Computed values

| Compound | Symmetry | System | Method | Remark | Result |
|---|---|---|---|---|---|
| RhIrO$_4$ | Cmmm, No. 65 | - | DFT (PBE) | without LO-TO splitting | maximum zone-center phonon frequency (no LO-TO splitting) 718 cm⁻¹ |
| PdBiSb | P$\bar{1}$, No. 2 | (0 0 1) surface, 12.6 Å thick | DFT (PBE) | - | E$_{surf}$ 0.32 J/m² |